First-principles data

r²SCAN predicts that a neutral Sn interstitial in SnGe3 [Pmn21] (32-atom cell) has a displacement d_max of the most displaced host atom of 1.667 angstrom.